Calculated properties

compound  symmetry  system  theory  result
BaZnOS (barium zinc oxysulfide)  Pca21  (110) surface, film 10.2 angstroms in thickness  HSE06 hybrid DFT  mean distance to the nearest neighbour 2.213 Å; distance between the film's outermost nuclei 8.817 Å; shortest distance between two atoms 1.901 Å
La2AgAs  Cmcm  (001) surface, film 8.8 angstroms in thickness  r2SCAN meta-GGA  mean distance to the nearest neighbour 2.960 Å; distance between the film's outermost nuclei 6.224 Å; shortest distance between two atoms 2.910 Å
MgAg8Sn2  C2/m  (110) surface, film 11.8 angstroms in thickness  r2SCAN meta-GGA  mean distance to the nearest neighbour 2.841 Å; distance between the film's outermost nuclei 11.07 Å; shortest distance between two atoms 2.718 Å
Hf2SnS4Se2  Cm  nanosheet, 2 ML  HSE06+D3  mean distance to the nearest neighbour 2.542 Å; height between the outermost atoms 9.441 Å; mean spacing of the layers 6.274 Å
Ni2AuSn2Sb2  R-3m  (10-11) surface, film 7.3 angstroms in thickness  r2SCAN meta-GGA  mean distance to the nearest neighbour 2.602 Å; distance between the film's outermost nuclei 5.971 Å; shortest distance between two atoms 2.501 Å
Au2CuSn3  C2/m  (100) surface, 6.5 Å film  r2SCAN meta-GGA  mean distance to the nearest neighbour 2.707 Å; distance between the film's outermost nuclei 4.992 Å; shortest distance between two atoms 2.640 Å
Mg3S2Se  Immm  (010) surface, film 7.9 angstroms in thickness  HSE06 hybrid DFT  mean distance to the nearest neighbour 2.581 Å; distance between the film's outermost nuclei 5.532 Å; shortest distance between two atoms 2.515 Å
ScNi2Sb  P63/mmc  (10-10) surface, film 3.6 angstroms in thickness  r2SCAN meta-GGA  mean distance to the nearest neighbour 2.390 Å; distance between the film's outermost nuclei 2.204 Å; shortest distance between two atoms 2.345 Å
TiNbRu3Al  Amm2  (010) surface, 8.6 Å film  r2SCAN meta-GGA  mean distance to the nearest neighbour 2.591 Å; distance between the film's outermost nuclei 6.567 Å; shortest distance between two atoms 2.532 Å
ordered Hf2Sn0.5Ge0.5  P4/mcc  (101) surface, film 8.4 angstroms in thickness  r2SCAN meta-GGA  mean distance to the nearest neighbour 2.792 Å; distance between the film's outermost nuclei 7.262 Å; shortest distance between two atoms 2.630 Å
Sb3AsS6  Pmc21  nanosheet, 2 ML  rVV10  mean distance to the nearest neighbour 2.489 Å; height between the outermost atoms 11.00 Å; mean spacing of the layers 5.968 Å
PdIn  P213  (001) surface, film 5.2 angstroms in thickness  r2SCAN meta-GGA  mean distance to the nearest neighbour 2.664 Å; distance between the film's outermost nuclei 3.485 Å; shortest distance between two atoms 2.620 Å
ordered Cd0.4Hg0.4Zn0.2Se  I-4m2  (100) surface, film 6.4 angstroms in thickness  HSE06 hybrid DFT  mean distance to the nearest neighbour 2.564 Å; distance between the film's outermost nuclei 4.709 Å; shortest distance between two atoms 2.435 Å
Ag3Cu4  Cm  (010) surface, 4.1 Å film  r2SCAN meta-GGA  mean distance to the nearest neighbour 2.499 Å; distance between the film's outermost nuclei 3.129 Å; shortest distance between two atoms 2.337 Å
Ta3W2Mo2  P-1  (100) surface, film 8.1 angstroms in thickness  r2SCAN meta-GGA  mean distance to the nearest neighbour 2.633 Å; distance between the film's outermost nuclei 7.309 Å; shortest distance between two atoms 2.531 Å
CuFeSb  P4/nmm  (100) surface, film 5.8 angstroms in thickness  r2SCAN meta-GGA  mean distance to the nearest neighbour 2.576 Å; distance between the film's outermost nuclei 4.207 Å; shortest distance between two atoms 2.506 Å
MgSc2B6  P6/mmm  (10-10) surface, 9.3 Å film  r2SCAN meta-GGA  mean distance to the nearest neighbour 1.958 Å; distance between the film's outermost nuclei 7.986 Å; shortest distance between two atoms 1.594 Å
Zr2VMnGe2  P-4m2  (001) surface, film 14.1 angstroms in thickness  DFT (PBEsol)  mean distance to the nearest neighbour 2.586 Å; distance between the film's outermost nuclei 11.65 Å; shortest distance between two atoms 2.523 Å
ScRu2Bi  -  (110) thin film, about 9 Å thick, with osmium in place of the outermost ruthenium  DFT (PBEsol)  mean distance to the nearest neighbour 2.683 Å; height between the outermost atoms 7.687 Å; distance from a replaced site to the nearest atom of the rest of the film 2.592 Å
Ta2Cr  I4/mmm  (001) surface, 4.8 Å film  r2SCAN meta-GGA  mean distance to the nearest neighbour 2.598 Å; distance between the film's outermost nuclei 2.738 Å; shortest distance between two atoms 2.598 Å
SrNi4P2  -  (001) film, about 9 Å thick (on the ordered crystal's own axes), with Zr for the outermost Sr  DFT (PBEsol)  mean distance to the nearest neighbour 2.316 Å; height between the outermost atoms 7.043 Å; distance from a replaced site to the nearest atom of the rest of the film 2.641 Å
TiGeO4  I-4m2  (100) surface, film 7.4 angstroms in thickness  r2SCAN meta-GGA  mean distance to the nearest neighbour 1.832 Å; distance between the film's outermost nuclei 5.844 Å; shortest distance between two atoms 1.781 Å
ordered TaW4.5Mo0.5  P-3m1  (10-10) surface, film 7.8 angstroms in thickness  r2SCAN meta-GGA  mean distance to the nearest neighbour 2.616 Å; distance between the film's outermost nuclei 6.356 Å; shortest distance between two atoms 2.527 Å
Ta4Mo5  I4/mmm  (110) surface, 6.8 Å film  r2SCAN meta-GGA  mean distance to the nearest neighbour 2.713 Å; distance between the film's outermost nuclei 4.399 Å; shortest distance between two atoms 2.697 Å